Simulation summary

compound & space group & system & measured & method & remark & result \\
\hline
pyrite-type TiO2 & Pa-3 & at 8 GPa & TiO2 (anatase, I41/amd) at ambient pressure: electron mass 1 m_e (smallest effective mass, slightly oxygen-deficient) & optB88-vdW & - & electron effective mass 0.77 m₀ \\
Nb4Ta2HfN7 & #8 & biaxially strained by +0.5% in the (001) plane & - & PET-MAD-S 1.6 (machine-learned potential) & - & ΔE vs. the undeformed cell 0.785 meV/atom; direction-averaged in-plane stress σip (positive for tension) 2.281 GPa \\
AlGa2PAs2 & #119 & -3.6% (100) biaxial strain, out-of-plane dimension fixed & - & PBEsol & doubtful & average high-frequency dielectric constant 10.71; direction-averaged n(0) 3.273 \\
AlIn3Sb3As & #47 & - & - & PET-MAD-S 1.6 (machine-learned potential) & - & Hill shear modulus 26.86 GPa; Young's modulus E in the Hill approximation 69.46 GPa \\
Al5CuMoTa & #123 & biaxially strained by -1% in the (001) plane & - & optB88-vdW & - & average DOS within approximately ±0.2 eV of the Fermi level 0.377 states/eV per atom \\
AlScO3 & #155 & biaxially strained by +1.5% in the (10-10) plane & - & LDA & - & ΔE vs. the undeformed cell 5.176 meV/atom; direction-averaged in-plane stress σip (positive for tension) 5.577 GPa \\
Ni12Y2As7 & #174 & biaxially strained by +2% in the (0001) plane & - & PBE & - & average DOS within approximately ±0.4 eV of the Fermi level 0.635 states/eV per atom; ΔE vs. the undeformed cell 7.368 meV/atom; direction-averaged in-plane stress σip (positive for tension) 3.964 GPa \\
MgSeO4 & #63 & biaxially strained by +3% in the (001) plane & - & PBE & - & mean atomic volume 13.3 Å3/atom \\